We ran r2SCAN+U on γ-Ni2SiO4 (temperature: 300) and found that its Γ_4ph/Γ_total of heat-carrying phonons at 300 K (r2SCAN+U, BTE) is 3.0 % and its mean free path at which the normalized cumulative κph reaches 0.5 at 300 K in r²SCAN+U BTE calculations is 122.3 nm.